DFT results

## ringwoodite (Mg2SiO4), +3% biaxial strain in the (110) plane
GGA-PBEsol results
energy relative to the unstrained cell: 19.38 meV/atom
mean in-plane stress, positive in tension: 10.54 GPa

## ordered Ga0.75Al0.25N [No. 156], -2.4% biaxial strain in the (0001) plane
r²SCAN results
energy relative to the unstrained cell: 19.84 meV/atom
mean in-plane stress, positive in tension: -11.96 GPa

## Al2Ru [No. 139], +1.5% uniaxial strain along [001]
N12 results
energy relative to the unstrained cell: 1.763 meV/atom
uniaxial stress, positive in tension: 2.686 GPa

## ordered Ga0.2Al0.8P [No. 82], -0.5% biaxial strain in the (110) plane
GGA-PBEsol results
energy relative to the unstrained cell: 0.493 meV/atom
mean in-plane stress, positive in tension: -0.777 GPa

## MoNb2O8 [No. 1], +2.4% biaxial strain in the (001) plane, other dimensions held
LDA results
energy relative to the unstrained cell: 16.57 meV/atom
mean in-plane stress, positive in tension: 7.416 GPa

## Cd2Sn2As2BiSb [No. 5], +2.4% uniaxial strain along [100]
GGA-PBEsol results
energy relative to the unstrained cell: 2.267 meV/atom
uniaxial stress, positive in tension: 0.977 GPa

## SiC [Imm2], +3% biaxial strain in the (001) plane
LDA results
energy relative to the unstrained cell: 30.23 meV/atom
mean in-plane stress, positive in tension: 13.84 GPa

## InKO2 [No. 194], +2% biaxial strain in the (11-20) plane, other dimensions held
LDA results
energy relative to the unstrained cell: 8.206 meV/atom
mean in-plane stress, positive in tension: 4.489 GPa

## H2HgNCl [Pmma], +0.5% uniaxial strain along [010]
r2SCAN+rVV10 results
energy relative to the unstrained cell: 0.015 meV/atom
uniaxial stress, positive in tension: 0.085 GPa

## PbBa2F6 [No. 71], +0.8% biaxial strain in the (010) plane
SevenNet-l3i5+D3(BJ) (machine-learned potential) results
energy relative to the unstrained cell: 0.751 meV/atom
mean in-plane stress, positive in tension: 0.771 GPa

## FeNb5 [No. 123], -0.8% biaxial strain in the (001) plane
MEAM (force field) results
energy relative to the unstrained cell: 1.397 meV/atom
mean in-plane stress, positive in tension: -1.667 GPa

## SrBa2As2 [No. 164], +1.5% biaxial strain in the (0001) plane
LDA results
energy relative to the unstrained cell: 3.447 meV/atom
mean in-plane stress, positive in tension: 1.116 GPa